Computed values

PBEsol predicts that SrWO<sub>4</sub> (space group P2/c, no. 13) has a lowest optical phonon at the zone centre (negative if imaginary) of 64.54 cm⁻¹, a mean lattice thermal conductivity at 300 K of 1.686 W/(m K) and a mean lattice thermal conductivity at 300 K with a single isotope of each element of 1.689 W/(m K). Experiment gives SrWO4 (I41/a) a thermal conductivity of 3 W/(m K) (single crystal, 298 K).